Calculated properties

kesterite ZnAg2SiS4(112) surface; DFT-r2SCAN; surface energy 0.55 J/m2
PtFe5(331) surface (Cmmm); DFT-r2SCAN; surface energy 2.49 J/m2
Co12Lu2P7(11-21) surface (P-6); DFT-r2SCAN; surface energy 2.06 J/m2
Th3Si2(310) surface (P4/mbm); DFT-r2SCAN; surface energy 1.42 J/m2
CdPd2Ca2(010) surface (C2/c); DFT-r2SCAN; surface energy 0.86 J/m2
tristrontium silicate(101) surface (I4/mcm); DFT-r2SCAN; surface energy 1.04 J/m2
AlInN2(100) surface (Pna21); DFT-r2SCAN; surface energy 1.85 J/m2
CuCd2BSe4 (I-4), (103) surface; DFT-r2SCAN; surface energy 0.44 J/m2
NbMgCsO4(311) surface (F-43m); DFT-r2SCAN; surface energy 0.67 J/m2
Bi2Cd2Ba3Sb2(401) surface (C2/m); r2SCAN+rVV10; surface energy 0.61 J/m2
RbAuS3 (C2/c), (110) surface; DFT-r2SCAN; surface energy 0.15 J/m2
ZnLiKS2(103) surface (I-4m2); r2SCAN+rVV10; surface energy 0.51 J/m2
chalcopyrite-type ZGP(213) surface; r2SCAN+rVV10; surface energy 1.15 J/m2
Sn2Zn2As3P(101) surface (C2); r2SCAN+rVV10; surface energy 0.87 J/m2
Zr5N2(100) surface (C2/c); DFT-r2SCAN; surface energy 1.98 J/m2
AlSc3O6(21-31) surface (R-3); DFT-r2SCAN; surface energy 1.50 J/m2